Computed values

C₁₄H₁₂O₈S₄ [No. 2], pressurized to 4.5 GPa by DFT-LDA → theoretical direct gap Eg,dir 0.773 eV